Calculated properties

## α-cristobalite SiO₂(101) with 4.9 single Si-OH groups per nm², reaction O-Cu(acac)* + H2 → O-CuH* + Hacac (co-reactant's ligand exchange; following O-H* + Cu(acac)2 → O-Cu(acac)* + Hacac; the grafted Cu is bonded to one O of the surface), A = 1.63 nm² per surface cell
transition-state theory on HSE06-D3(BJ)//r²SCAN+rVV10 results
remark: r2SCAN+rVV10 missed its lab check on barriers; the products lie above the transition state
log10 of the rate of crossing the barrier in s⁻¹ (from the gas at 1 Torr, per free site, 100 °C): -11.8
log10 of the rate of crossing the barrier in s⁻¹ (from the gas at 1 Torr, per free site, 200 °C): -8.6
log10 of the rate of crossing the barrier in s⁻¹ (from the gas at 1 Torr, per free site, 300 °C): -6.6
log10 of the rate of crossing the barrier in s⁻¹ (from the gas at 1 Torr, per free site, 400 °C): -5.1

## molybdenum hemicarbide (No. 60), manganese dopant on a carbon site, element-rich limits at μi = μi(pure element) or where a vacancy formation energy reaches zero, other compounds neglected
RPBE on r²SCAN geometries results
remark: not checked against measurements
solution energy (Mo-rich, Mn from bulk Mn): 3.75 eV
solution energy (C-rich, Mn from bulk Mn): 4.29 eV

## clean AlAs(110), reaction N (adatom) + As (top layer) → N (top layer) + As (adatom) (incorporation of an adatom), 1.36 nm² cell
RPBE//r²SCAN+rVV10 results
remark: not checked against measurements; includes a rearrangement of the surface
incorporation energy (negative if favourable): -1.43 eV

## Al(Me-amd)(CH3)2 adsorbed on Co(0001), Me-amd: N,N'-dimethylacetamidinate
detailed balance with unit sticking on optB88-vdW//rev-vdW-DF2 results
remark: the same calculation in rev-vdW-DF2 missed its lab check on binding energies
log10 of the desorption rate constant in s⁻¹ (200 °C): 2.7

## wurtzite aluminium nitride (No. 186), sulfur dopant on a nitrogen site paired with a calcium dopant on an aluminum site, charge +1, spin 1/2, about Cs symmetry, nucleus: N with 3 Al at 1.89 to 1.97 Å and 1 Ca at 2.18 Å, with the most spin
PBEsol on HSE06 geometries results
isotropic ¹⁴N hyperfine coupling a: 15.2 MHz
axial ¹⁴N hyperfine coupling b (A∥ = a + 2b): 24.5 MHz
quadrupole coupling eQVzz/h of ¹⁴N: 2.84 MHz
net spin on the atom (in its Voronoi cell): 0.518 electrons

## bare a-Al₂O₃, surface O atom (bonded to 2 Al, and to Zr of the adsorbate; 0.2 Å above the adsorbate-free surface's top heavy atom; one of 2 alike) beside intact adsorbed ZrCl4, coverage 0.90 × 10¹⁴ cm⁻²
r²SCAN+rVV10 results
remark: one small patch, and a learned potential made the glass; at best metastable, as a reacted form is lower
shortest bond length O-Al: 1.77 Å
longest bond length O-Al: 1.90 Å
bond length O-Zr (to the adsorbate): 2.16 Å

## gallium(III) antimonide (No. 216), Ge_Sb substitutional defect at a 30° Shockley partial with Ga core, Burgers vector 1/6⟨112⟩, line along ⟨110⟩, glide plane (111), core structure: glide set, with its core atoms paired along the line, one defect per 17.3 Å of line
HSE06 on r²SCAN geometries results
remark: the same calculation in r2SCAN missed its lab check in Si; only the best place tried, as it's hardly bound or is repelled; includes the potential of a charged line, which depends on the cell; an electronic state is unsure
binding energy to the dislocation (positive if they attract, charge -1): -0.05 eV

## regular Hf atom (as a self-trapping site) near the interface of HfO2/SiO2 on Si0.75Ge0.25(001) strained to Si, 2.8 Å into the amorphous HfO2 from interface 3, the second interface of SiO2 with HfO2, at a site bonded to 5 O, Fermi level at the VBM of Si0.75Ge0.25
r2SCAN results
remark: one site in one model; not checked against measurements
formation energy from the neutral site as built (charge 0): 0.00 eV

## monoclinic hafnium dioxide (No. 14), niobium dopant on a hafnium site paired with a calcium dopant on a hafnium site, charge -2, spin 1/2, about C1 symmetry, nucleus: Nb with 7 O at 1.95 to 2.27 Å, part of the defect and with the most spin
HSE06 results
net spin on the atom (in its Voronoi cell): 0.759 electrons
net s spin on the atom (in its PAW sphere): 0.005 electrons
net p spin on the atom (in its PAW sphere): 0.006 electrons
net d spin on the atom (in its PAW sphere): 0.741 electrons

## monoclinic zirconium oxide (No. 14), platinum dopant on a zirconium site, N↑ − N↓ equivalent to 0 μB at q = 0 and 1 μB at q = -1
DD-r²SCAN + one-dimensional multiphonon theory with HSE06 coupling results
remark: one charge is never the lowest (negative U); from an extrapolated curve; depends on where the coupling is taken; such values missed their lab check badly, and real capture can be far faster
direct multiphonon capture cross-section at 300 K (electron capture at charge 0): 1.6e-16 cm²

## vitreous Ga₂O₃, reaction Ga-O + NH3 → Ga-NH2 + H-O of one molecule with one Ga-O bond, at the transition state for one representative 1.88 Å Ga–O bond, attacked Ga coordinated by 4 O, leaving O by 3 Ga at 123° and 136° to that bond
r²SCAN+rVV10 results
remark: a learned potential made the glass; other bonds change too; the attacked bond doesn't fully break
imaginary wavenumber with the rest of the glass held still: 945 cm-1
distance from the attacked Ga to the leaving O: 2.32 Å
distance from the attacked Ga to the molecule's N: 2.28 Å
distance from the molecule's N to the transferred H: 1.33 Å
distance from the leaving O to the transferred H: 1.21 Å

## polar orthorhombic ZrO₂ (space group 29) with cation-site Lu at 6.25% and compensating O vacancies on 1.56% of the O sublattice, (111) film, 0% biaxial strain, one Zr₃₀Lu₂O₆₃ SQS, lowest-barrier unconstrained switching path found, 32 f.u.
r²SCAN+rVV10 results
remark: not checked against measurements
switching barrier: 28.0 meV per formula unit